Computed values

A Cl substitutional on S (ClS) (site 2 of 3) in Sn2Hf3S3Se7 in P3m1, trigonal (1 of 9 replaced) was studied in BEEF-vdW (remark: doubtful), where its net magnetic moment of the simulation cell (spin only) equals 0.486 μ_B and its highest spin magnetic moment among all atomic sites equals 0.100 μ_B.
Within optB88-vdW, a Zn substitutional on Al (ZnAl) (site 1 of 2) in AlIn3O6 in R-3, rhombohedral (1 of 4 replaced) is found to have a net magnetic moment of the simulation cell (spin only) of 1 μ_B and a highest spin magnetic moment among all atomic sites of 0.105 μ_B.
Within BEEF-vdW, a Cd substitutional on Sc (CdSc) (site 3 of 3) in GaIn2Sc3N6 in Pm, monoclinic (1 of 12 replaced) (remark: doubtful) is found to have a net magnetic moment of the simulation cell (spin only) of 0.272 μ_B and a highest spin magnetic moment among all atomic sites of 0.035 μ_B.
A Sn substitutional on S (SnS) in CuCNS in P63mc, hexagonal (1 of 8 replaced) was studied in PBEsol (remark: doubtful), where its net magnetic moment of the simulation cell (spin only) equals 0.093 μ_B.
A N substitutional on O (NO) (5-fold site) in TiCa6O8 in Fm-3m, cubic (12.5% N-doped) was studied in r2SCAN+SOC, where its net magnetic moment of the simulation cell (spin only) equals 1 μ_B, its highest spin magnetic moment among all atomic sites equals 0.515 μ_B and its maximum absolute site-resolved orbital moment m_orb equals 0.000 μ_B.
Within LDA, a Zn substitutional on Si (ZnSi) in naquite (FeSi) (1 of 16 replaced) (remark: doubtful: the moment doesn't fit the electron count, so bands are partly filled on this k-mesh) is found to have a net magnetic moment of the simulation cell (spin only) of 4.827 μ_B and a highest spin magnetic moment among all atomic sites of 0.737 μ_B.
Ni substituting for Si in FeSi-type RuSi in P213 (1 in 16) was studied in r2SCAN+rVV10 (remark: doubtful: the moment doesn't fit the electron count, so bands are partly filled on this k-mesh), where its net magnetic moment of the simulation cell (spin only) equals 1.038 μ_B and its highest spin magnetic moment among all atomic sites equals 0.644 μ_B.
Mg substituting for Ti in tetragonal SrTiO3 in I4/mcm (1 in 8) was studied in r2SCAN (remark: doubtful), where its net magnetic moment of the simulation cell (spin only) equals 0.313 μ_B and its highest spin magnetic moment among all atomic sites equals 0.042 μ_B.
Within r2SCAN, a neutral F interstitial (F_i) in Be3Sr3NaB3O9F4 in R3m, rhombohedral (46 atoms per supercell) is found to have a net magnetic moment of the simulation cell (spin only) of 1 μ_B and a highest spin magnetic moment among all atomic sites of 0.267 μ_B.
A neutral missing N atom (VN) (next to 3 Ge and 1 Si) in ZrGe4SiN8 in R3m, rhombohedral (28 atoms per supercell) was studied in TPSS (remark: doubtful), where its net magnetic moment of the simulation cell (spin only) equals 0.495 μ_B and its highest spin magnetic moment among all atomic sites equals 0.059 μ_B.
A Lu substitutional on Y (LuY) (6-fold site) in RuY3O7 in C2221, orthorhombic (1 of 12 replaced) was studied in PBEsol (remark: not the ground state), where its net magnetic moment of the simulation cell (spin only) equals 12 μ_B and its highest spin magnetic moment among all atomic sites equals 1.641 μ_B.
Within r2SCAN+D3(BJ), a neutral F interstitial (F_i) in GaIn4N5 in R3m, rhombohedral (30 atoms per supercell) is found to have a net magnetic moment of the simulation cell (spin only) of 1 μ_B and a highest spin magnetic moment among all atomic sites of 0.717 μ_B.
An Ir substitutional on Nb (IrNb) (6-fold site) in Dion–Jacobson phase Nb3Sr2CsO10 (1 of 6 replaced) was studied in PBEsol, where its net magnetic moment of the simulation cell (spin only) equals 2 μ_B and its highest spin magnetic moment among all atomic sites equals 0.831 μ_B.
Within LDA, a neutral O interstitial (O_i) in IrRuSrO6 in P312, trigonal (27 atoms per supercell) is found to have a net magnetic moment of the simulation cell (spin only) of 2.997 μ_B and a highest spin magnetic moment among all atomic sites of 0.912 μ_B.
Neutral antisite N on the C sublattice (NC) in NiFeCs2C6N6 in Fm-3m, cubic (32 atoms per supercell) was studied in PBEsol, where its net magnetic moment of the simulation cell (spin only) equals 3 μ_B and its highest spin magnetic moment among all atomic sites equals 1.479 μ_B.
A Cs substitutional on Ba (CsBa) (site 1 of 2) in WBa2O5 in Pnma, orthorhombic (1 of 8 replaced) was studied in PBEsol, where its net magnetic moment of the simulation cell (spin only) equals 1 μ_B and its highest spin magnetic moment among all atomic sites equals 0.150 μ_B.
Within WC, an Ag substitutional on Mn (AgMn) (7-fold site) in MnSe in Pmm2, orthorhombic (1 of 12 replaced) (remark: doubtful: the moment doesn't fit the electron count, so bands are partly filled on this k-mesh) is found to have a net magnetic moment of the simulation cell (spin only) of 4.457 μ_B and a highest spin magnetic moment among all atomic sites of 3.975 μ_B.
A C substitutional on N (CN) (next to 4 Sc and 2 Y) in Sc2YN3 in Pmmn, orthorhombic (8.33% C-doped) was studied in PBEsol (remark: doubtful), where its net magnetic moment of the simulation cell (spin only) equals 0.273 μ_B and its highest spin magnetic moment among all atomic sites equals 0.099 μ_B.
Within r2SCAN, a neutral missing Ge atom (VGe) in ZnGeN2 in R3m, rhombohedral (28 atoms per supercell) (remark: doubtful) is found to have a net magnetic moment of the simulation cell (spin only) of 1.985 μ_B and a highest spin magnetic moment among all atomic sites of 0.830 μ_B.
A P substitutional on O (PO) (next to 2 Ba and 2 La) in La2BaO4 in Cmcm, orthorhombic (6.25% P-doped) was studied in r2SCAN+D3(BJ), where its net magnetic moment of the simulation cell (spin only) equals 1 μ_B and its highest spin magnetic moment among all atomic sites equals 0.585 μ_B.
Within r2SCAN+D3(BJ)-ATM, neutral antisite Al on the S sublattice (AlS) (2-fold site) in Al2S3 in I41md, tetragonal (40 atoms per supercell) is found to have a net magnetic moment of the simulation cell (spin only) of 1 μ_B and a highest spin magnetic moment among all atomic sites of 0.284 μ_B.
A neutral missing B atom (VB) in bandylite (H4CuBO4Cl) (44 atoms per supercell) was studied in r2SCAN+D3(BJ), where its net magnetic moment of the simulation cell (spin only) equals 3 μ_B and its highest spin magnetic moment among all atomic sites equals 0.801 μ_B.
A P substitutional on Zn (PZn) (4-fold site) in ordered inverse spinel TiZn2O4 (1 of 8 replaced) was studied in PBEsol+U+SOC, where its net magnetic moment of the simulation cell (spin only) equals 1.001 μ_B, its highest spin magnetic moment among all atomic sites equals 0.439 μ_B and its maximum absolute site-resolved orbital moment m_orb equals 0.011 μ_B.
Cr substituting for Ti in rhombohedral BaTiO3 in R3m (25% Cr) was studied in PBEsol+U, where its net magnetic moment of the simulation cell (spin only) equals 2 μ_B and its highest spin magnetic moment among all atomic sites equals 1.847 μ_B.
An In substitutional on Sn (InSn) in Sn2Cd3MgO8 in Imm2, orthorhombic (1 of 4 replaced) was studied in r2SCAN (remark: doubtful), where its net magnetic moment of the simulation cell (spin only) equals 1 μ_B.
In7VSe8 in Pm, monoclinic (pair in the middle configuration) was studied in LDA, where its net magnetic moment of the simulation cell (spin only) equals 4 μ_B and its highest spin magnetic moment among all atomic sites equals 2.192 μ_B.
A neutral missing Cs atom (VCs) (4-fold site) in NiCs4As2 in R-3m, rhombohedral (28 atoms per supercell) was studied in r2SCAN, where its net magnetic moment of the simulation cell (spin only) equals 7.001 μ_B and its highest spin magnetic moment among all atomic sites equals 1.004 μ_B.
Within TASK, a Fe substitutional on Ga (FeGa) in GaInO3 II (1 of 6 replaced) is found to have a net magnetic moment of the simulation cell (spin only) of 5 μ_B and a highest spin magnetic moment among all atomic sites of 4.206 μ_B.
Within EV93, Cu substituting for Ni in BaCo3NiO8 in R-3m (1 in 4) is found to have a net magnetic moment of the simulation cell (spin only) of 7.002 μ_B and a highest spin magnetic moment among all atomic sites of 0.870 μ_B.
A P substitutional on O (PO) in La2CaO4 in Fd-3m, cubic (1 of 16 replaced) was studied in r2SCAN+rVV10, where its net magnetic moment of the simulation cell (spin only) equals 1 μ_B and its highest spin magnetic moment among all atomic sites equals 0.603 μ_B.
A N substitutional on O (NO) (site 1 of 3) in HfAsO4F in C2/m, monoclinic (1 of 16 replaced) was studied in r2SCAN, where its net magnetic moment of the simulation cell (spin only) equals 1 μ_B and its highest spin magnetic moment among all atomic sites equals 0.642 μ_B.
A Zr substitutional on Sc (ZrSc) in CrScMgS4 in Imma, orthorhombic (1 of 4 replaced) was studied in TM (remark: doubtful: the moment doesn't fit the electron count, so bands are partly filled on this k-mesh), where its net magnetic moment of the simulation cell (spin only) equals 12.56 μ_B and its highest spin magnetic moment among all atomic sites equals 3.023 μ_B.